crystal  space group  system  measured  method  remark  result
tetragonal SrTi2Bi2O  No. 123  (001) face  -  RPBE  -  H adsorption energy (RPBE) -0.24 eV
tetragonal SrThV2O8  No. 119  -  -  the study of doping limits (r2SCAN, against HSE06's band edges)  -  n-type Fermi-level limit below E_C 0.39 eV; Fermi-level limit for hole doping, measured upward from the top of the valence band 2.51 eV
monoclinic Mg15OsSi16O48  No. 8  (11-1) face  -  r2SCAN  -  γ_surf 0.96 J/m^2
Mg2Al7  C2/m  (310) surface  -  r2SCAN  -  electron work function 3.91 eV
monoclinic Cd8Si8Sb15O  No. 5  -  -  HSEsol  -  D_calc 5.48 g/cc; energy relative to competing phases 156 meV/atom
monoclinic Bi23TcTe24Se24  No. 8  -  -  r2SCAN+rVV10  -  maximum local magnetic moment 1.86 Bohr magnetons; saturation magnetisation μ_0M_s 0.01 T; abs((N_↑ − N_↓)/(N_↑ + N_↓)) at E_F 7 %; min(E_non-FM) − E_FM 8 meV per magnetic atom
rhombohedral Sb2Te3  -  -  -  r2SCAN+D4  -  exfoliation energy (E_exf) 16.5 meV/Å^2
TaBO4  I41/amd  -  -  a search for hops corrected in HSE06 (with a learned potential, which alone relaxed some or all structures)  -  3D migration barrier of interstitial H (HSE06) 0.969 eV
monoclinic LaBiO4  No. 15  -  -  HSE06 (on a learned potential's structures, which DFT didn't relax again where its forces were small, with any size correction from that potential's own relaxations, and in HSE06's lattice)  here with no correction for the supercell's size  lowest barrier to long-range interstitial Cu migration with the HSE06 hybrid functional 0.428 eV
tetragonal Cd2SnSiAs4  No. 82  (211) face  -  r2SCAN+rVV10  -  γ_surf 0.79 J/m^2
Sr2CaF6  Immm  -  -  r2SCAN+U, scaled to measurement  -  r²SCAN+U emission energy E_em of Mn²⁺ 2.36 eV
cubic Ga8As7N  No. 216  (110) face  -  r2SCAN  on the Ga3As4 side of (110), next to As and Ga  r2SCAN H2* dissociation barrier 0.77 eV; H2 dissociation barrier starting from the gas-phase molecule at the r2SCAN level 0.719 eV; r2SCAN TS energy for H2 dissociation relative to the gas-phase molecule and clean surface 0.72 eV
orthorhombic SrPd2Ga5  No. 71  -  -  r2SCAN  -  shear modulus G 37 GPa; elastic modulus (E) 97 GPa
orthorhombic Na2MgCl4  No. 55  -  -  r2SCAN+rVV10  -  D_calc 2.32 g/cc; energy relative to competing phases 5 meV/atom; cohesion energy 3.51 eV per atom
orthorhombic CuPtAsSe2  No. 36  -  -  r2SCAN  -  D_calc 8.38 g/cc; energy relative to competing phases -15 meV/atom; cohesion energy 3.91 eV per atom; electronic DOS g(E_F) 0.10 per eV per atom
tetragonal Ba9In4  No. 87  (110) face  -  r2SCAN  -  γ_surf 0.45 J/m^2
trigonal CoGa15Si16O48  No. 157  -  -  PBE0  the magnetic order is undecided  maximum local magnetic moment 2.35 Bohr magnetons; saturation magnetisation μ_0M_s 0.03 T
rhombohedral Sr3MoO6  No. 148  tungsten incorporated on the molybdenum sublattice  -  r2SCAN, against HSE06's band edges  -  donor level below the CBM 3.11 eV; deepest defect transition level, from the nearer of the VBM and CBM 0.81 eV
orthorhombic HoNbB4  No. 55  -  -  r2SCAN  -  shear modulus G 181 GPa; elastic modulus (E) 422 GPa
tetragonal Th2Cu2Au  No. 127  -  -  r2SCAN  -  mean atomic volume 21.5 Å³/atom
orthorhombic CaZn2F6  No. 60  -  -  r2SCAN+rVV10  -  shear modulus G 37 GPa; elastic modulus (E) 98 GPa
TiO2  P-3m1  -  TiO2 (phase not stated): band gap 3.1 eV (approximate)  HSE06  -  calculated band gap 4.33 eV
EuOBr  P4/nmm  -  -  r2SCAN  -  bulk modulus 30 GPa
Ag16TiGe7O24  P1  (311) surface  -  r2SCAN  -  γ_surf 0.62 J/m^2